Calculated properties

## α-cristobalite SiO2(101) with 4.9 single silanols per nm², C atom (in a molecule with no bond to the surface; bonded to 3 H and N; one of 8 alike) of intact adsorbed Mo(NMe2)4, coverage 0.61 per nm²
r2SCAN ΔSCF on r2SCAN+rVV10 geometries results
remark: not checked against measurements
C 1s ΔEB vs. gas-phase Mo(NMe2)4 C bonded to 3 H and N: 0.09 eV
initial-state part of the C 1s shift (relative to C bonded to 3 H and N in gaseous Mo(NMe2)4): 0.58 eV
final-state (screening) part of the C 1s shift (relative to C bonded to 3 H and N in gaseous Mo(NMe2)4): -0.49 eV

## Ge on Si's site near the interface of SiO2 on Si0.75Ge0.25(110) strained to Si, 4-coordinated site (all O) in amorphous SiO2, 2.0 Å away from interface 1
HSE06 results
remark: one site in one model
total spin magnetic moment (q = 0): 0.00 Bohr magnetons
distance from the Ge atom to its nearest bonded neighbor, O, in the 0 charge state: 1.767 Å
partial charge of the germanium atom from intrinsic atomic orbitals, charge state 0: 1.22 e

## MoP [P-6m2], dissolved Re, rich limits set by the pure elements or spontaneous vacancies, ignoring other compounds
PBEsol on r2SCAN geometries results
remark: not checked against measurements
equilibrium interstitial diffusion activation energy Q in the Mo-rich limit, measured from its lowest-energy site: 7.47 eV
equilibrium interstitial diffusion activation energy Q in the P-rich limit, measured from its lowest-energy site: 9.00 eV

## the reaction Sc(Me-amd)3* → Sc(CH3NC(CH3)NCH2)(Me-amd)2* + H* on Al/Sc-terminated Al3Sc(111) precovered with 10.3 Sc per nm², 2.03 nm² cell, Me-amd: N,N'-dimethylacetamidinate
rev-vdW-DF2 results
remark: this method missed its lab check on clean surfaces' barriers; the barrier may be too high, as the path starts above the reactants' lowest state; the surface itself rearranges; it binds differently on the clean surface
transition-state destabilization relative to the clean surface, both energies referenced to the gas (positive = less stable): -4.76 eV

## Ca-doped GaN (P63mc, 2.78% of Ga sites substituted, 1.2×10²¹ cm⁻³), neutral dopants arranged periodically, fixed undoped r2SCAN cell, without spin-orbit interaction
TASK on r2SCAN geometries results
remark: not checked against measurements; its carriers are neither clearly free nor bound
total moment μ_tot per dopant: 1 Bohr magnetons
local magnetization on Ca: 0.04 Bohr magnetons
magnetic moment μNN on the neighbors of Ca: 0.49 Bohr magnetons

## amorphous oxide with a metal composition of In:Ga:Zn = 2:3:1, O atom (bonded to 1 Ga and 2 Zn; 3.83 Å from the defect) at an O vacancy (charge +2; the missing O was bonded to 1 In and 2 Ga; nearest metals In at 1.9 Å, Ga at 2.5 Å, Ga at 2.6 Å, Ga at 3.0 Å and Ga at 3.3 Å)
r2SCAN results
remark: not checked against measurements; a learned potential made the glass; without the cell's charged background, about 0.2 eV higher per unit of positive charge; with the core hole its sign may differ
initial-state O 1s core-level shift (CLS) from the mean O binding energy in the defect-free film: -0.28 eV
initial-state O 1s core-level binding energy shift relative to the same atom in the defect-free structure: 0.17 eV

## initially bare rutile SnO2(110), after replacing 4.7 O per nm² by 2 F each, 1.29 nm² cell
r2SCAN+rVV10 results
remark: sensitive to the slab's thickness
Q_Bader (mean) of added F bound to 1 Sn: -0.70 e
d_F-Sn (avg.), added F bound to 1 Sn: 1.901 Å

## amorphous Ga-Zn oxide (Ga:Zn = 2:1), O atom (bonded to 2 Ga and 2 Zn at 1.90 to 2.14 Å), defect-free, quenched sample 6
HSE06 on r2SCAN geometries results
remark: such values missed their lab check; a learned potential made the glass
nuclear quadrupole coupling constant C_Q of ¹⁷O: -2.49 MHz

## W [Im-3m], kink in the step along [-111] on the (211) surface, unreconstructed, from the vicinal (15 7 10) surface with kinks 8.2 Å apart and terraces 11.7 Å wide, mean over the W atoms with 8 neighbours within 3.28 Å
PBEsol results
outward displacement from the bulk position normal to the vicinal surface: -0.18 Å
mean signed deviation of bond lengths from their bulk values: -2.7 %
centre of gravity of the occupied d states referenced to the Fermi energy: -2.23 eV

## NF3 adsorbed on bare GaAs(110), coverage 0.74 per nm², intact
r2SCAN+rVV10 results
remark: this method missed its lab check; at best metastable, as a reacted form is lower in r2SCAN+rVV10
ΔE_ads (negative means binding): -0.24 eV

## amorphous oxide with a metal composition of In:Ga:Zn = 3:2:1, O atom (bonded to 1 In, 1 Ga and 1 Zn; 2.52 Å from the defect) at interstitial H (charge +1; as a hydroxyl; nearest metals Ga at 2.4 Å, Zn at 2.7 Å, In at 2.7 Å, Ga at 2.8 Å and In at 3.2 Å)
LAK on r2SCAN geometries results
remark: such values missed their lab check; a learned potential made the glass
nuclear quadrupole coupling constant C_Q of ¹⁷O: 4.52 MHz

## H-terminated Si(110) (apart from the reaction site), band of the bend of SiH bonded to three Si (8 modes per cell) beside the reacting site before the step GeCl4(g) → GeCl3* + Cl* (at two bonded surface atoms (bare Si and bare Si)), cell area 1.3 nm²
rev-vdW-DF2 results
intensity-weighted mean harmonic frequency: 603 cm⁻¹

## gas-phase ligand exchange Ta(N(CH3)2)5 + SiH2Cl2 → Ta(N(CH3)2)4Cl + SiH2ClN(CH3)2
transition-state theory with Eckart tunneling on PW6B95-D3(BJ)//ωB97X-D3(BJ) results
remark: not checked against measurements; overstated, as the saddle lies below the reactants
log10 k_HPL at 100 °C (k in cm³/molecule/s): -17.3
log10 k_HPL at 200 °C (k in cm³/molecule/s): -17.2
log10 k_HPL at 300 °C (k in cm³/molecule/s): -17.0
log10 k_HPL at 400 °C (k in cm³/molecule/s): -16.9

## orthorhombic Hf0.5Zr0.5O2(100) on amorphous SiO2, O atom (bonded to 1 Si at 1.60 Å and 1 Hf at 2.05 Å with an angle of 99°; 4.5 Å from the defect's centre; 0.9 Å into the amorphous SiO2 from the interface) at an O vacancy (charge -2; 0.4 Å into the orthorhombic Hf0.5Zr0.5O2 from the interface) in a stack
HSE06 results
remark: one small model of the interface; the alloy is an ordered stand-in
q_IAO(O) in the ground state: -0.88 e

## decomposition of surface-bound CH3CHCH2 to surface-bound CH2CHCH2 and H on Si-terminated PtSi(011) (b < a < c) bearing an Pt precoverage of 12.7 per nm², surface cell area 1.58 nm²
harmonic transition-state theory on r2SCAN+rVV10//rev-vdW-DF2 results
remark: the same calculation in rev-vdW-DF2 missed its lab check on clean surfaces' barriers; the surface itself rearranges; the layer rearranges into a lower form than its reference; the layer has a lower arrangement that the search missed; counts from the reactant's rearranged layer; the layer is metastable
log10 of the forward rate constant in s⁻¹ at 200 °C: 6.5
log10 of the forward rate constant in s⁻¹ at 300 °C: 7.6
log10 of the forward rate constant in s⁻¹ at 400 °C: 8.3

## glassy Y2Si2O7, one Kr atom, at one cell's bottleneck, in a ring of 2 Y, 5 Si and 7 O atoms, centred 1.41 Å from the nearest atom of the undisturbed glass, closest contact Kr to O 2.57 Å
rev-vdW-DF2 on r2SCAN+rVV10 geometries results
remark: not checked against measurements; a learned potential made the glass; bonds of the glass change; a lower path may be missing
energy barrier for permeation from the gas phase to the highest saddle point on the most favourable path through the glass: 4.04 eV
migration energy Em (deepest site to the peak of the lowest-barrier path across the glass): 3.10 eV

## vacancy-mediated diffusion of substitutional Mg paired with a vacancy on the Ru sublattice along the Σ3 (111)[1-10] symmetric tilt boundary of CsCl-type RuAl
RPBE results
remark: not checked against measurements
segregation energy relative to the same defect in bulk RuAl (negative = favourable): -1.17 eV

## MgO [Fm-3m], Pd on Mg's site, charge +1, spin 1/2, about D4h symmetry, nucleus: Mg with 6 O at 2.05 to 2.11 Å, 4.26 Å from the atom with the most spin, mean of 2 alike
HSE06 results
remark: the isotropic part lacks core polarization
isotropic part of the ²⁵Mg hyperfine tensor: -3.64 MHz
axial component b of the ²⁵Mg hyperfine tensor (A∥ = A_iso + 2b): -0.53 MHz

## wurtzite GaN, As_{N}-Fe_{Ga}, charge 0, spin 5/2, about C3v symmetry, nucleus: Ga with 4 N at 1.94 to 1.96 Å, 3.22 Å from the atom with the most spin, mean of 6 alike
HSE06 results
remark: the isotropic part lacks core polarization
smallest-magnitude principal value of the ⁶⁹Ga hyperfine tensor: 6.19 MHz
gallium-69 hyperfine parameter along the principal axis of second-strongest coupling: 6.83 MHz
⁶⁹Ga A-tensor eigenvalue of largest magnitude: 9.40 MHz

## clean (001)-oriented monoclinic HfO2 surface, surface Hf atom (bonded to 6 O; 0.9 Å below the adsorbate-free surface's top heavy atom) beside reacted SiHMe3 (split into C3H9Si (on Hf and O) and H (on Hf)), surface coverage 0.95 nm⁻²
PBEsol ΔSCF on r2SCAN+rVV10 geometries results
remark: its lab check passed, but had no case like this; the surface is metastable, as it has a lower form; its calibration, in a metal, may not carry over; other products may be lower; less sure for a transition metal in a compound
Hf 4f7/2 binding energy (referenced to the vacuum level of the adsorbate-free surface, calibrated to one measured line): 21.72 eV

## N dangling bond (two Si back-bonds) carrying added H in the interface region of Si3N4 on polar GaN, a-Si3N4/GaN(0001) Ga-face, interface 1, 5.4 Å into the a-Si3N4
HSE06 results
remark: one site in one model; a lower structure may be missing; not checked against measurements
binding energy of H relative to an interstitial H 1.8 Å into the amorphous Si3N4, EF at the GaN midgap (positive = bound): 0.64 eV
H passivation (binding) energy vs. interstitial H at 1.8 Å depth in amorphous Si3N4, EC − EF = 0 in GaN, positive if bound: 0.83 eV

## hydroxylated m-ZrO2(-111) at a bridging OH coverage of 4.5 nm⁻², intact adsorbed ZrCp(NMe2)3, surface coverage 0.75 nm⁻²
r2SCAN on r2SCAN+rVV10 geometries results
remark: partly dissociated, with a bond stretched by over 18%; a bond of the surface opens
vacuum level (VL) shift due to the adsorbate, referenced to the adsorbate-free surface: 0.14 eV

## bare TiC(100), ordered monolayer of the carboxylic acid C9H18O2 (R-COOH → RCOO* + ½ H2, R = octyl), 3.57 molecules per nm², 1 per cell
optB88-vdW on rev-vdW-DF2 geometries results
remark: not checked against measurements; noisy by about 0.05 eV
work function of the bare surface: 4.70 eV

## rutile (O2Ti), Pd_{Ti} center, charge +2, spin 1, about Cs symmetry, nucleus: O with 3 Ti at 1.91 to 2.10 Å, 2.7 Å from the atom with the most spin
r2SCAN on HSE06 geometries results
remark: a lower, rearranged state exists
CQ(¹⁷O): -1.63 MHz
Voronoi atomic spin population ρ: 0.081 electrons

## hydroxyl-terminated α-Al2O3(0001) at a bridging OH coverage of 15.3 nm⁻², Hf atom (in a molecule with no bond to the surface; bonded to 4 N) of intact adsorbed Hf(NEt2)4, surface coverage 0.73 nm⁻²
HSE06 ΔSCF on r2SCAN+rVV10 geometries results
remark: its lab check passed, but had no case like this; its calibration, in a metal, may not carry over; less sure for a transition metal in a compound
Hf 4f7/2 binding energy (referenced to the vacuum level of the adsorbate-free surface, calibrated to one measured line): 19.57 eV

## HfO2:Ti (6.25 cat%) in the monoclinic P21/c phase, epitaxial constraint: polar phase (111), biaxial strain -2%, orientation of lowest energy for this phase, 1 SQS, Hf30Ti2O64
r2SCAN+rVV10 results
remark: the monoclinic phase is strongly distorted
mean Ti bond length: 1.953 Å

## gas-phase dissociative ionization e⁻ + NbF5(NCMe) → NbF4(NCMe) + F⁺ + 2 e⁻, NCMe: acetonitrile
B2GP-PLYP-D3(BJ)//ωB97X-D3(BJ) results
remark: not checked against measurements
thermochemical onset at 0 K: 22.71 eV

## perovskite BaZrO3 with 1 substitutional In_Zr and 1 interstitial H in 8 formula units, minimum-energy configuration among those sampled, fully optimized, Pm symmetry, a ≤ b ≤ c in pseudocubic notation, monodomain, clamped-cell response at 0 K
LDA results
remark: not checked against measurements
dielectric constant along b between fields of ±1 MV/cm: 46.6
change in b-axis polarization from 0 to 1 MV/cm, for the stiffer sign of the field: 4.03 μC/cm²
energy-storage density W at E = 1 MV/cm (E ∥ b, stiffer polarity): 2.00 J/cm³
b-axis polarization induced by a 1 MV/cm field of the softer polarity: 4.04 μC/cm²
stored energy density U under an electric field of 1 MV/cm in the more polarizable sense along b: 2.02 J/cm³

## hydrogen at an interstitial site near the junction of orthorhombic-phase HfO2(100) and amorphous SiO2, distance to interface 1 = 0.7 Å, in a-SiO2, CN(O) = 1 at q = +1, CN(Si) = 1 at q = -1
TASK results
remark: one site in one model; one charge is only metastable; the same calculation in HSE06 missed its lab check
Et − EV (+1/0, o-HfO2): 6.78 eV

## amorphous Ga-Zn oxide (Ga:Zn = 1:1), O atom (bonded to 1 Ga and 3 Zn at 1.87 to 2.03 Å), defect-free, quenched sample 5
HSE06 on r2SCAN geometries results
remark: such values missed their lab check; a learned potential made the glass
nuclear quadrupole coupling constant C_Q of ¹⁷O: -1.26 MHz

## C vacancy near the SiO2/4H-SiC(1-100) interface, site coordinated to 4 Si in the 4H-SiC layer, at a distance of 1.2 Å from interface 2
HSE06 results
remark: one site in one model
total spin magnetic moment (q = +1): 1 Bohr magnetons
d_min(Si–Si) across the vacancy, q = +1: 3.04 Å
largest Hirshfeld-projected spin on any one atom, an Si atom, charge state +1: 0.64 Bohr magnetons

## aqueous cleavage of the Hf-O bond of Hf(OH)3-OZr(OH)3 (a cluster model of doped or mixed HfO2) by acid hydrolysis with H3O⁺, extra explicit H2O: 3, etchant: 1 mol/L, reaction type: hydrolysis
PBE0-D3(BJ)/SMD//B3LYP-D4 results
remark: this method missed its lab check; the change with temperature is unreliable; a lower path may exist; the metal has fewer neighbors than in many solids, so may react far more easily than its film; the metal may hold too few waters; ωB97M-V's barriers on metals are below measured ones; forms with a further bridge, which can be much lower, were left out
log₁₀(k_TST/s⁻¹) per bond (80 °C, [etchant] = 1 M): 4.1
log₁₀(k_TST/s⁻¹) per bond (160 °C, [etchant] = 1 M): 5.4